Simulation summary

RbCdBiBr5Cl (P1, #1) by DFT-PBEsol => ΔH_mix relative to RbCdBiBr6 (P312) and RbCdBiCl6 (P312) -0.290 meV atom⁻¹